First-principles data

r2SCAN+D3(BJ)-ATM predicts that alpha-divanadium pentoxide in Pmmn, #59 (shear strain of +0.75% between the [010] and [100] directions) has an energy relative to the unstrained cell of 0.101 meV/atom and a shear stress of 0.344 GPa. DFT-r2SCAN predicts that CsAlSeS in Ama2 (-0.5% uniaxial strain along [001]) has an energy relative to the unstrained cell of 0.030 meV/atom and a uniaxial stress, positive in tension of -0.053 GPa. DFT-r2SCAN gives BeCdSeTe in Pmm2, #25 (uniaxially strained by +1.5% along [001]) an energy relative to the unstrained cell of 0.912 meV/atom and a uniaxial stress, positive in tension of 0.818 GPa. DFT (LDA) predicts that SiSn in P6$_3$mc, #186 ((0001) plane strained biaxially by +2%) has an energy relative to the unstrained cell of 9.155 meV/atom and a mean in-plane stress, positive in tension of 2.602 GPa. MACE-MPA-0 (machine-learned potential) predicts that SrPtTeO$_6$ in P312, #149 (-4.5% (0001) biaxial strain, out-of-plane dimension fixed) has an energy relative to the unstrained cell of 59.12 meV/atom and a mean in-plane stress, positive in tension of -16.13 GPa. PET-OMat-S (machine-learned potential) predicts that NbRu$_2$Al in Fm$\bar{3}$m, #225 ((001) plane strained biaxially by +1%) has an energy relative to the unstrained cell of 3.724 meV/atom and a mean in-plane stress, positive in tension of 4.013 GPa. PET-OMAD-S (machine-learned potential) predicts that InAl$_2$GaAs$_2$Sb$_2$ in Pm, #6 ((010) plane strained biaxially by +0.75%) has an energy relative to the unstrained cell of 0.978 meV/atom and a mean in-plane stress, positive in tension of 0.773 GPa. Stillinger-Weber (force field) predicts that Zn3SSeTe in Cm (+1.12% shear strain between [001] and [010]) has an energy relative to the unstrained cell of 0.373 meV/atom and a shear stress of 0.453 GPa. DFT (LDA) gives Zn3Ga2Se6 in R3 (+2% uniaxial strain along [0001]) an energy relative to the unstrained cell of 2.702 meV/atom and a uniaxial stress, positive in tension of 2.069 GPa. DFT (LDA) gives cobalt phosphosulphide in Pmn2$_1$, #31 (uniaxially strained by +1% along [100]) an energy relative to the unstrained cell of 1.056 meV/atom and a uniaxial stress, positive in tension of 2.640 GPa. DFT-PBEsol gives YSc2InN4 in Pmmm (+0.75% biaxial strain in the (010) plane) an energy relative to the unstrained cell of 1.550 meV/atom and a mean in-plane stress, positive in tension of 2.812 GPa. WC predicts that Ba$_2$SeH$_2$ in I4/mmm, #139 ((100) plane strained biaxially by -1%) has an energy relative to the unstrained cell of 1.405 meV/atom and a mean in-plane stress, positive in tension of -0.870 GPa. DFT-r2SCAN gives BeCN$_2$ in I$\bar{4}$m2, #119 (uniaxially strained by -2% along [001]) an energy relative to the unstrained cell of 4.916 meV/atom and a uniaxial stress, positive in tension of -7.967 GPa. PBEsol+D3(BJ) gives Cs$_5$AgCl$_4$ in I4/mmm, #139 (uniaxially strained by +0.8% along [001]) an energy relative to the unstrained cell of 0.241 meV/atom and a uniaxial stress, positive in tension of 0.294 GPa. DFT-PBEsol predicts that ZrTi$_2$Ni$_3$Si$_3$ in P3m1, #156 (+3% (0001) biaxial strain, out-of-plane dimension fixed) has an energy relative to the unstrained cell of 30.36 meV/atom and a mean in-plane stress, positive in tension of 10.34 GPa. DFT (LDA) predicts that anatase (titanium(IV) oxide) ((001) plane strained biaxially by -0.8%) has an energy relative to the unstrained cell of 1.284 meV/atom and a mean in-plane stress, positive in tension of -2.314 GPa.